DFT results

Formula & Symmetry & System & Method & Remark & Substitutional energy [eV] \\
\hline
ZrPtSe₂Te₂ & P3m1 & I_Se (next to 3 Zr), 1 of 8 replaced & DFT-LDA & doubtful: it includes the strain energy of another functional's geometry & 0.14 \\